We ran DFT (r2SCAN) on chromium tetraboride in P42/mnm and found that its G is 170 GPa and its Young's modulus is 427 GPa.